Calculated properties

With r2SCAN, we obtain for Al$_2$CO in R$\bar{3}$m (+3% biaxial strain in the (11-20) plane, other dimensions held) an energy relative to the unstrained cell of 25.43 meV/atom and a mean in-plane stress, positive in tension of 12.68 GPa.